Relaxed structures from a DFT study of RhCl adsorbed on Rh(211) precovered with 15.0 O per nm²

They can include metastable forms and reference structures, such as a clean host or a free molecule. Learned potentials proposed many of the starting structures, and made any amorphous part.

A slab (ClO16Rh73), relaxed in rev-vdW-DF2 with the first 36 atoms held:
90
Lattice="10.4379 0 0 -2.0876 10.227 0 0 0 25" pbc="T T F"
Rh 9.394 0.852 6
Rh 7.307 2.557 6
Rh 5.219 4.261 6
Rh 3.131 5.966 6
Rh 1.044 7.67 6
Rh -1.044 9.375 6
Rh 3.479 0 6.778
Rh 1.392 1.704 6.778
Rh -0.696 3.409 6.778
Rh 7.654 5.114 6.778
Rh 5.567 6.818 6.778
Rh 3.479 8.523 6.778
Rh 5.915 0.852 7.556
Rh 3.827 2.557 7.556
Rh 1.74 4.261 7.556
Rh -0.348 5.966 7.556
Rh 8.002 7.67 7.556
Rh 5.915 9.375 7.556
Rh 0 0 8.334
Rh 8.35 1.704 8.334
Rh 6.263 3.409 8.334
Rh 4.175 5.114 8.334
Rh 2.088 6.818 8.334
Rh 0 8.523 8.334
Rh 2.436 0.852 9.112
Rh 0.348 2.557 9.112
Rh 8.698 4.261 9.112
Rh 6.611 5.966 9.112
Rh 4.523 7.67 9.112
Rh 2.436 9.375 9.112
Rh 6.959 0 9.89
Rh 4.871 1.704 9.89
Rh 2.783 3.409 9.89
Rh 0.696 5.114 9.89
Rh -1.392 6.818 9.89
Rh 6.959 8.523 9.89
Rh 9.393 0.864 10.645
Rh -1.03 9.382 10.621
Rh 7.303 2.551 10.667
Rh 5.22 4.246 10.66
Rh 3.128 5.966 10.693
Rh 1.048 7.645 10.665
Rh 1.383 1.693 11.449
Rh -0.696 3.411 11.442
Rh 7.649 5.1 11.442
Rh 5.561 6.821 11.437
Rh 1.389 10.215 11.414
Rh 3.463 8.506 11.456
Rh 5.906 9.385 12.116
Rh 5.898 0.826 12.203
Rh 3.788 2.53 12.163
Rh 1.742 4.262 12.208
Rh -0.335 5.938 12.207
Rh 7.994 7.653 12.192
Rh 0.005 8.508 12.944
Rh -2.018 10.145 12.929
Rh 8.345 1.682 12.982
Rh 4.212 5.019 12.986
Rh 6.272 3.323 13.139
Rh 2.023 6.888 13.081
Rh 2.429 0.83 13.814
Rh 6.625 6.042 13.836
Rh 2.417 9.471 13.785
Rh 0.457 2.67 13.922
Rh 8.77 4.288 13.878
Rh 4.723 8.016 13.967
O 3.594 6.419 14.166
O 7.971 8.619 14.202
O 9.732 1.097 14.284
O 5.454 4.579 14.449
Rh 4.774 1.746 14.505
O 7.389 2.394 14.598
Rh 8.954 6.91 14.625
Rh 6.899 0.422 14.822
Rh 2.837 3.563 14.899
O 1.604 7.185 15.046
Rh 0.716 5.36 15.117
O 1.732 2.009 15.242
O 7.836 5.4 15.227
O -0.394 3.773 15.296
O 5.984 7.389 15.334
O 3.709 9.081 15.259
O 1.162 9.957 15.317
Rh 0.21 8.362 15.732
Rh 6.777 9.111 15.676
O 4.288 2.772 15.936
O 2.206 4.809 16.145
O -0.453 6.559 16.249
O 7.928 0.208 16.478
Cl -1.543 9.452 16.923

A slab (ClO16Rh73), relaxed in rev-vdW-DF2 with the first 36 atoms held:
90
Lattice="10.4379 0 0 -2.0876 10.227 0 0 0 25" pbc="T T F"
Rh 9.394 0.852 6
Rh 7.307 2.557 6
Rh 5.219 4.261 6
Rh 3.131 5.966 6
Rh 1.044 7.67 6
Rh -1.044 9.375 6
Rh 3.479 0 6.778
Rh 1.392 1.704 6.778
Rh -0.696 3.409 6.778
Rh 7.654 5.114 6.778
Rh 5.567 6.818 6.778
Rh 3.479 8.523 6.778
Rh 5.915 0.852 7.556
Rh 3.827 2.557 7.556
Rh 1.74 4.261 7.556
Rh -0.348 5.966 7.556
Rh 8.002 7.67 7.556
Rh 5.915 9.375 7.556
Rh 0 0 8.334
Rh 8.35 1.704 8.334
Rh 6.263 3.409 8.334
Rh 4.175 5.114 8.334
Rh 2.088 6.818 8.334
Rh 0 8.523 8.334
Rh 2.436 0.852 9.112
Rh 0.348 2.557 9.112
Rh 8.698 4.261 9.112
Rh 6.611 5.966 9.112
Rh 4.523 7.67 9.112
Rh 2.436 9.375 9.112
Rh 6.959 0 9.89
Rh 4.871 1.704 9.89
Rh 2.783 3.409 9.89
Rh 0.696 5.114 9.89
Rh -1.392 6.818 9.89
Rh 6.959 8.523 9.89
Rh 9.392 0.86 10.624
Rh -1.031 9.373 10.642
Rh 7.308 2.542 10.69
Rh 5.214 4.246 10.654
Rh 3.118 5.962 10.692
Rh 1.051 7.658 10.663
Rh 1.4 1.703 11.424
Rh 9.736 3.409 11.438
Rh 7.644 5.106 11.431
Rh 5.568 6.811 11.423
Rh 1.395 10.215 11.409
Rh 3.473 8.504 11.458
Rh 5.893 0.833 12.202
Rh 3.8 2.521 12.185
Rh 1.707 4.247 12.226
Rh -0.354 5.966 12.221
Rh 8.005 7.684 12.193
Rh 5.928 9.376 12.156
Rh -2.038 10.18 12.891
Rh 8.354 1.587 13.021
Rh 4.175 5.009 12.981
Rh -0.038 8.532 12.971
Rh 6.242 3.34 13.117
Rh 2.023 6.895 13.066
Rh 2.452 0.833 13.8
Rh 6.68 6.082 13.828
Rh 2.431 9.476 13.767
Rh 0.393 2.58 13.876
Rh 8.769 4.309 13.922
Rh 4.751 7.897 13.929
O 3.555 6.374 14.189
O 9.66 0.856 14.426
O 7.63 2.779 14.409
O 5.482 4.63 14.399
Rh 4.811 1.795 14.604
Rh 8.947 6.968 14.591
Rh 2.718 3.544 14.751
Rh 6.937 0.201 14.984
O 1.609 7.2 15.03
Rh 7.134 9.03 14.952
Rh 0.693 5.414 15.091
O 1.674 1.958 15.223
O 7.875 5.462 15.243
O 6.099 7.38 15.24
O 3.687 8.928 15.212
O -0.357 3.773 15.271
O 1.226 9.996 15.309
Rh 0.244 8.406 15.693
O 4.191 3.103 15.827
O 5.984 1.412 16.038
O 2.154 4.766 16.075
O -0.447 6.618 16.214
O 6.11 9.912 16.275
Cl -1.558 9.465 16.676

A slab (ClO16Rh73), relaxed in rev-vdW-DF2 with the first 36 atoms held:
90
Lattice="10.4379 0 0 -2.0876 10.227 0 0 0 25" pbc="T T F"
Rh 9.394 0.852 6
Rh 7.307 2.557 6
Rh 5.219 4.261 6
Rh 3.131 5.966 6
Rh 1.044 7.67 6
Rh -1.044 9.375 6
Rh 3.479 0 6.778
Rh 1.392 1.704 6.778
Rh -0.696 3.409 6.778
Rh 7.654 5.114 6.778
Rh 5.567 6.818 6.778
Rh 3.479 8.523 6.778
Rh 5.915 0.852 7.556
Rh 3.827 2.557 7.556
Rh 1.74 4.261 7.556
Rh -0.348 5.966 7.556
Rh 8.002 7.67 7.556
Rh 5.915 9.375 7.556
Rh 0 0 8.334
Rh 8.35 1.704 8.334
Rh 6.263 3.409 8.334
Rh 4.175 5.114 8.334
Rh 2.088 6.818 8.334
Rh 0 8.523 8.334
Rh 2.436 0.852 9.112
Rh 0.348 2.557 9.112
Rh 8.698 4.261 9.112
Rh 6.611 5.966 9.112
Rh 4.523 7.67 9.112
Rh 2.436 9.375 9.112
Rh 6.959 0 9.89
Rh 4.871 1.704 9.89
Rh 2.783 3.409 9.89
Rh 0.696 5.114 9.89
Rh -1.392 6.818 9.89
Rh 6.959 8.523 9.89
Rh 9.389 0.836 10.642
Rh 7.305 2.573 10.61
Rh 5.231 4.275 10.687
Rh 3.131 5.952 10.671
Rh 1.042 7.663 10.665
Rh -1.045 9.376 10.687
Rh -0.675 3.403 11.44
Rh 7.651 5.118 11.443
Rh 3.473 0.002 11.465
Rh 1.389 1.692 11.458
Rh 5.547 6.824 11.456
Rh 3.472 8.519 11.464
Rh 3.852 2.544 12.146
Rh 5.912 0.865 12.158
Rh 1.739 4.238 12.197
Rh -0.385 5.935 12.173
Rh 8.002 7.653 12.198
Rh 5.891 9.387 12.197
Rh 8.363 1.719 12.874
Rh 10.326 0.046 12.969
Rh 6.29 3.317 13.004
Rh 2.161 6.735 13.044
Rh 0.025 8.391 12.997
Rh 4.119 5.069 13.058
Rh 0.335 2.591 13.806
Rh 4.56 7.786 13.817
Rh 2.655 1.09 13.863
Rh 8.706 4.348 13.909
Rh 6.659 6.095 13.937
Rh 2.64 9.644 13.977
O -0.686 9.792 14.208
O 5.495 4.521 14.343
O 1.478 8.102 14.278
O 7.461 2.437 14.478
Rh 0.756 5.127 14.66
O 2.79 5.607 14.709
Rh 6.872 8.708 14.745
Rh 6.995 0.474 14.833
Rh 2.736 3.522 14.756
Rh -1.306 6.962 14.858
O 9.618 0.323 15.01
O -0.452 3.696 15.249
O 3.959 9.004 15.245
O 1.509 1.895 15.322
O 7.921 5.486 15.319
O 5.762 7.203 15.282
O 3.724 0.393 15.422
Rh 4.841 1.906 15.798
O 0.254 6.543 15.814
O 8.377 8.377 16.074
Rh -1.282 10.189 16.101
O 3.914 3.389 16.264
O 6.325 1.091 16.517
Cl 0.395 0.524 18.208

A slab (O16Rh72), relaxed in rev-vdW-DF2 with the first 36 atoms held:
88
Lattice="10.4379 0 0 -2.0876 10.227 0 0 0 25" pbc="T T F"
Rh 9.394 0.852 6
Rh 7.307 2.557 6
Rh 5.219 4.261 6
Rh 3.131 5.966 6
Rh 1.044 7.67 6
Rh -1.044 9.375 6
Rh 3.479 0 6.778
Rh 1.392 1.704 6.778
Rh -0.696 3.409 6.778
Rh 7.654 5.114 6.778
Rh 5.567 6.818 6.778
Rh 3.479 8.523 6.778
Rh 5.915 0.852 7.556
Rh 3.827 2.557 7.556
Rh 1.74 4.261 7.556
Rh -0.348 5.966 7.556
Rh 8.002 7.67 7.556
Rh 5.915 9.375 7.556
Rh 0 0 8.334
Rh 8.35 1.704 8.334
Rh 6.263 3.409 8.334
Rh 4.175 5.114 8.334
Rh 2.088 6.818 8.334
Rh 0 8.523 8.334
Rh 2.436 0.852 9.112
Rh 0.348 2.557 9.112
Rh 8.698 4.261 9.112
Rh 6.611 5.966 9.112
Rh 4.523 7.67 9.112
Rh 2.436 9.375 9.112
Rh 6.959 0 9.89
Rh 4.871 1.704 9.89
Rh 2.783 3.409 9.89
Rh 0.696 5.114 9.89
Rh -1.392 6.818 9.89
Rh 6.959 8.523 9.89
Rh 9.398 0.856 10.622
Rh 1.051 7.668 10.619
Rh 7.306 2.546 10.696
Rh 5.217 4.243 10.675
Rh 3.134 5.955 10.655
Rh -1.016 9.376 10.661
Rh 3.483 0.001 11.446
Rh 1.401 1.707 11.428
Rh 9.733 3.4 11.44
Rh 7.648 5.126 11.424
Rh 5.561 6.817 11.43
Rh 3.475 8.516 11.436
Rh 5.89 0.806 12.235
Rh 3.823 2.527 12.199
Rh 1.712 4.245 12.2
Rh -0.368 5.956 12.205
Rh 7.999 7.698 12.205
Rh 5.914 9.384 12.157
Rh 2.049 6.81 12.907
Rh -2.021 10.214 12.913
Rh 8.372 1.6 13.008
Rh 4.153 5.033 13.014
Rh -0.057 8.507 13.009
Rh 6.253 3.321 13.094
Rh 2.408 0.856 13.844
Rh 0.371 2.678 13.844
Rh 6.661 6.084 13.836
Rh 4.673 7.923 13.933
Rh 2.472 9.422 13.903
Rh 8.724 4.385 13.971
O 3.472 6.426 14.205
O 7.638 2.784 14.394
O 5.476 4.602 14.39
O 1.17 7.767 14.426
O 9.563 0.744 14.472
Rh 2.711 3.495 14.678
Rh 8.867 7.105 14.679
Rh 4.867 1.712 14.76
Rh 6.987 9.031 14.77
Rh 0.649 5.695 14.966
O 1.573 1.981 15.234
O -0.269 3.971 15.221
O 6.034 7.355 15.206
O 3.609 0.259 15.263
O 7.836 5.52 15.301
O 3.658 8.795 15.426
Rh 6.911 0.011 15.826
O 4.18 3.154 15.786
O 2.215 4.987 15.75
O -0.412 6.743 16.106
O 6.101 1.54 16.272
O 6.372 9.577 16.517
